According to transition-state theory on rev-vdW-DF2//r2SCAN+rVV10, the reaction Hf(MeCp)2Me2 → C14H19Hf* + H* (by C-H scission; Hf(MeCp)2Me2 = dimethylbis(methylcyclopentadienyl)hafnium) on amorphous MoO3 with 4.1 OH per nm² (a model of molybdenum's native oxide) (1.46 nm² cell, gas at 10 Pa) (remark: this method missed its lab check on sticking probabilities; a higher saddle may lie on the way; an unconfirmed saddle; an upper limit; one patch of a glass that a learned potential made; with estimated vibrations) has a log10 of the rate constant of the reaction from the adsorbed state in s⁻¹ (250 °C) of -3.1.
At the transition-state theory on rev-vdW-DF2//r2SCAN+rVV10 level, the reaction [C7H5O2]* + HfCl4 → Cl* + [C7H5O2]HfCl3* at a full inhibitor layer of benzoic acid (bound by PhCOOH → C7H5O2* + ½ H2; 2.0 per nm²) on bare W(110) (1.48 nm² cell, gas at 10 Pa) (remark: not checked against measurements; a higher saddle may lie on the way; from a constrained structure, not a true saddle; the constraint may raise the top; with estimated vibrations) shows a log10 of the rate constant of the reaction from the adsorbed state in s⁻¹ (250 °C) of 7.7.
At the transition-state theory on optB88-vdW//r2SCAN+rVV10 level, the reaction O-H* + Hf(NO3)4 → O-Hf(NO3)3* + HNO3 at a full inhibitor layer of aniline (bound by aniline + OH* → C6H6N* + H2O; 4.2 per nm²) on a-HfO₂ with an OH site density of 6.7 sites/nm² (1.19 nm² supercell, gas pressure 10 Pa) (remark: not checked against measurements; a surface atom is drawn up, over an unknown barrier; from a constrained structure, not a true saddle; one patch of a glass that a learned potential made; the top may be a constrained point on the way into the layer; with estimated vibrations) shows a log10 of the rate constant of the reaction from the adsorbed state in s⁻¹ (250 °C) of -8.9.
According to transition-state theory on rev-vdW-DF2//r2SCAN+rVV10, the reaction Co(CO)2* + H2 → CoH(CO)2* + H* (with that H on an atom that held the fragment) on TiN(111), with a full layer of O in the places of the next N, and H on one O in three, carrying the product of O-H* + CoCp(CO)2 → O-Co(CO)2* + CpH (0.93 nm² supercell, gas pressure 10 Pa) (remark: not checked against measurements; includes a rearrangement of the surface; the precursor's own reaction is doubtful; with estimated vibrations) has a log10 of the rate constant of the reaction from the adsorbed state in s⁻¹ (250 °C) of 7.0.